Calculated properties

hybrid DFT (HSE06) gives the (1 0 0) surface of AgIn intermetallic [P21/m, #11] (slab thickness = 9.7 Å) a computed band gap Eg of 0.00 eV. hybrid DFT (HSE06) gives Ta3As (tantalum arsenide) [I-4, #82] a computed band gap Eg of 0.00 eV. hybrid DFT (HSE06) predicts that CaCr2O6 (calcium chromium oxide) [C2/m, #12] has a computed band gap Eg of 2.30 eV. In experiments on bulk VC0.5 (alloy, orthorhombic, Pbcn), the band gap is 0 eV (a metal, no gap). TASK predicts that the (0 0 1) surface of alpha-CV2 (slab thickness = 12.5 Å) has a computed band gap Eg of 0.00 eV. optB86b-vdW gives Ca2RhAgN (calcium rhodium silver nitride) [P4/mmm, #123] a computed band gap Eg of 0.00 eV. DFT (PBEsol) gives CNTaW [P-6m2, #187] a computed band gap Eg of 0.00 eV. r2SCAN+D3(BJ) predicts that the (11-20) surface of Ba2AuP (barium gold phosphide) [R-3m, #166] (slab thickness = 13.9 Å) has a computed band gap Eg of 0.75 eV. HSE06+D3(BJ) predicts that Pt5PdTe12 (platinum palladium telluride) [C2/m, #12] has a computed band gap Eg of 0.00 eV. DFT (r2SCAN) gives the (0 0 1) surface of O4SeSr [I41/a, #88] (slab thickness = 12.1 Å) a computed band gap Eg of 4.40 eV. hybrid DFT (HSE06) predicts that LiScIrSb (lithium scandium iridium antimonide) [F-43m, #216] has a computed band gap Eg of 1.40 eV. hybrid DFT (HSE06) predicts that the (1 0 0) surface of CaCo2Si2 (calcium cobalt silicide) [I4/mmm, #139] (slab thickness = 7.7 Å) has a computed band gap Eg of 0.00 eV. hybrid DFT (HSE06) gives the (1 1 0) surface of CoGaGe (cobalt gallium germanide) [F-43m, #216] (slab thickness = 7.9 Å) a computed band gap Eg of 0.00 eV. DFT (PBEsol) predicts that Ag2HgSeSiTe3 [Cm, #8] (remark: doubtful: the gap is so narrow that the bands may be crossed or inverted) has a computed band gap Eg of 0.12 eV. HISS gives the (110) surface of Ba3LaAg4 [P4/mmm] (5.6 Å film) a computed band gap Eg of 0.00 eV. rVV10 gives a two-dimensional structure of Mo2S2SeTe [Pm, #6] (thickness 1 layer) a computed band gap Eg of 1.29 eV. rVV10 predicts that Al3GaS4I4 [Cm] has a computed band gap Eg of 1.02 eV. AM05 predicts that the (0 1 0) surface of Br4I2Rb2Ti [C2/m, #12] (slab thickness = 3.7 Å) has a computed band gap Eg of 1.32 eV. Experimentally, bulk Tl3Y (L1_2, Pm-3m) has a band gap of 0 eV (a metal, no gap). DFT (r2SCAN) predicts that the (1 1 1) surface of L12 Tl3Y (slab thickness = 10.8 Å) has a computed band gap Eg of 0.00 eV. hybrid DFT (HSE06) gives the (110) surface of NiAlGe [F-43m] (5.9 Å film) a computed band gap Eg of 0.00 eV. DFT (r2SCAN) gives a (100)-oriented slab of ClEuO3Ti (thickness ≈ 9 Å) a computed band gap Eg of 0.26 eV. WC gives the (1 0 1) surface of HfPd4Zn5 intermetallic [P4/mmm, #123] (slab thickness = 9.1 Å) a computed band gap Eg of 0.00 eV. hybrid DFT (HSE06) predicts that a (110)-oriented slab of HfPt2Au intermetallic (t ≈ 12 Å, outermost Au atoms replaced with Ag) has a computed band gap Eg of 0.00 eV. HSE06+D3(BJ) predicts that a two-dimensional structure of AgF12Sb2 [P-1, #2] (thickness 1 layer) has a computed band gap Eg of 0.00 eV. DFT (PBEsol) predicts that AgCu2Sn4 [R-3m] has a computed band gap Eg of 0.00 eV. hybrid DFT (HSE06) predicts that AgAlSTe [Cc, #9] has a computed band gap Eg of 2.43 eV. DFT (LDA) predicts that the (1 0 1) surface of NiCuIn4 intermetallic [P4/mmm, #123] (slab thickness = 3.6 Å) has a computed band gap Eg of 0.00 eV. hybrid DFT (HSE06) gives the (0 1 0) surface of Ag5In2Sn2 intermetallic [P-1, #2] (slab thickness = 10.2 Å) a computed band gap Eg of 0.00 eV. HSEsol gives the (1 0 0) surface of Zr4N3 (zirconium nitride) [I4/mmm, #139] (slab thickness = 11.4 Å) a computed band gap Eg of 0.00 eV. r2SCAN+D3(BJ) predicts that I2SeSr2 [C2/m, #12] has a computed band gap Eg of 3.35 eV. MS2 predicts that Sr2ScCuO6 [Fm-3m] (remark: doubtful: so small a gap may close between the k-points) has a computed band gap Eg of 0.09 eV. HISS predicts that the (110) surface of Ga2V2O7 [C2/m] (9.7 Å film) has a computed band gap Eg of 1.29 eV. hybrid DFT (HSE06) gives the (101) surface of KGaPo2 [I4/mcm] (8.2 Å film) a computed band gap Eg of 1.70 eV.